Ge6Se5Te (space group C2/m), at 4 GPa; DFT (r2SCAN); maximum first-shell Ge–neighbour separation r_max 2.878 Å; volumetric strain -7.991 %
Mn₂SiGe (space group P2₁), -1.6% biaxial strain in the (001) plane; DFT (PBEsol); maximum first-shell Ge–neighbour separation r_max 2.857 Å; lattice strain perpendicular to the (001) planes 1.044 %
TiPtGe2 (space group Pmc21); DFT (PBEsol); maximum first-shell Ge–neighbour separation r_max 2.875 Å
SnGe₅ (space group Cm), at 0.5 GPa; DFT (r2SCAN); maximum first-shell Ge–neighbour separation r_max 2.624 Å